RuSeTe(0 0 1) surface [No. 198], slab thickness = 9.2 Å; LAK; ionization energy: 4.95 eV
magnesium cadmium telluride (MgCd5Te6) [No. 8], (0 1 0) facet, slab thickness = 13.7 Å; r2SCAN; ionization energy: 5.69 eV
barium scandium gold sulfide (BaScAuS3) [No. 63], (1 1 0) facet, slab thickness = 7.6 Å; HISS; ionization energy: 5.88 eV
potassium gallium hydride (KGaH2) [No. 63], (0 0 1) facet, slab thickness = 13.5 Å; r2SCAN-L; ionization energy: 2.77 eV
wolframite-type GaTaO4(0 0 1) surface, slab thickness = 7.4 Å; HSE06; ionization energy: 7.84 eV
Sc4BBrCl4(0 1 0) surface [No. 12], slab thickness = 3.6 Å; r2SCAN; ionization energy: 3.06 eV
ordered MoS1.5Te0.5, 2D sheet; rev-vdW-DF2 (remark: doubtful); ionization energy: 6.12 eV
Ba2CdB2O6, slab cut parallel to the (100) plane, about 8 Å thick, with strontium in place of the outermost barium; EV93; ionization energy: 4.22 eV
barium titanium selenide (Ba2Ti3Se8) [No. 12], (1 1 0) facet, slab thickness = 19.8 Å; HSE06; ionization energy: 4.97 eV
hafnium platinum sulfide (Hf3PtS8), neutral vacant S site (site 2 of 4) in a sheet, 36-atom supercell; HSE06; ionization energy: 6.39 eV
YTlGeBr6(11-20) surface [No. 149], slab thickness = 14.4 Å; HSE06; ionization energy: 7.08 eV
Cd2GeSe4(1 0 1) surface [No. 121], slab thickness = 5.2 Å; PBEsol; ionization energy: 5.89 eV
C3N2H4I [No. 12], 2D sheet, number of layers: 1; r2SCAN+D3(BJ); ionization energy: 5.77 eV
FrICl2 [R-3m], (10-10) surface, 10.9 Å film; r2SCAN; ionization energy: 6.08 eV
Sr-Mg-Bi compound SrMg2Bi2 [No. 12], (1 1 0) facet, slab thickness = 9.0 Å; v2-sregTM; ionization energy: 4.46 eV
corundum-type In2O3 [R-3c], (11-20) surface, 5.5 Å film; PBEsol+D3; ionization energy: 6.29 eV; vs lab value: In2O3 (Ia-3): ionisation energy = 8.15 eV
Ga2Al2PSb3 [Cm], (010) surface, 10.5 Å film; PBEsol; ionization energy: 4.83 eV
Sr2CN2F2(10-11) surface [No. 164], slab thickness = 9.6 Å; r2SCAN+SOC; ionization energy: 4.81 eV
platinum palladium selenide (Pt3PdSe8) [No. 166], 2D sheet, 2L; rev-vdW-DF2; ionization energy: 5.22 eV
LaCoN3 [C2/m], (010) surface, 8.0 Å film; r2SCAN+rVV10; ionization energy: 2.72 eV
ordered Ba0.5Ca0.5Te2(1 0 0) surface [No. 125], slab thickness = 3.4 Å; r2SCAN; ionization energy: 4.69 eV
AgBS2 [C2/c], (001) surface, 6.9 Å film; BEEF-vdW; ionization energy: 6.40 eV
SiAs, neutral vacant Si site (site 2 of 3) in a sheet, 36-atom supercell; HISS+SOC; ionization energy: 5.60 eV
Li2BaSiTe4(1 0 0) surface [No. 121], slab thickness = 15.0 Å; r2SCAN; ionization energy: 5.64 eV
Rb2HfCl6, (10-11) film, about 12 Å thick ({111} on the underlying cubic axes), with Cs for the outermost Rb; HSE12; ionization energy: 7.90 eV
BaAgInP2 [C2/m], (001) surface, 9.1 Å film; vdW-DF-C09; ionization energy: 2.74 eV
potassium iridium sulfide (KIrS2) [No. 164], (11-20) facet, slab thickness = 14.7 Å; PBEsol; ionization energy: 3.41 eV
Li2SrAsH(1 0 0) surface [No. 63], slab thickness = 4.2 Å; r2SCAN; ionization energy: 3.62 eV
Zr3Se4Te2, S substituting for Te in a sheet, x_S = 25%; HSE06; ionization energy: 5.59 eV
In5P2AsSb2(1 0 0) surface [No. 44], slab thickness = 6.5 Å; HISS; ionization energy: 5.49 eV
nickel gallium oxide (NiGaO3), slab cut parallel to the (001) plane, ~9 Å slab cut parallel to the {0001} planes of the hexagonal parent structure; PBEsol; ionization energy: 5.30 eV
BaSiF6 [Fm-3m], (110) surface, 12.1 Å film; HSE06; ionization energy: 9.07 eV